First-principles data

ωB97M-V/C-PCM//B3LYP-D4 with no outer waters run on reaction [SnF5(H2O)]⁻ + F⁻ ⇌ [SnF6]²⁻ + H2O in aqueous solution (remark: the same calculation in ωB97M-V/SMD missed its lab check) finished: log₁₀ K_bind (25 °C) = 18.1
PBE0-D3(BJ)/SMD//B3LYP-D4 with 12 explicit outer waters run on formation of [Ru(C3H6NO2)(H2O)4]²⁺ and 2 H2O from [Ru(H2O)6]³⁺ and C3H6NO2⁻ in aqueous solution, ligand, in any protonation state: L-alaninate (remark: the same calculation in ωB97M-V/SMD missed its lab check; the method's mean absolute error on like measurements is 2.2 log units) finished: log₁₀ K_bind (25 °C) = 17.1